Simulation summary

HSE06 run on As3Ba3Ga (#64) finished: computed bandgap energy = 1.10 eV